formula & system & functional & remark & reaction energy relative to the separated reactants [eV] \\
\hline
bare Rh(111) facet & reaction Si2H6 → SiH3* + SiH3* (dissociative adsorption), 0.99 nm² slab cell & r2SCAN+rVV10 & not checked against measurements; other bonds change too; r2SCAN+rVV10's magnetism here may be an artefact & -6.53 \\